First-principles data

HSE06 run on hexagonal AlRu3YAs [P-6m2, #187] finished: ΔH_f = -0.6 eV atom⁻¹
PBEsol run on rhombohedral Al4Pt2Ti [R-3m, #166] finished: ΔH_f = -0.9 eV atom⁻¹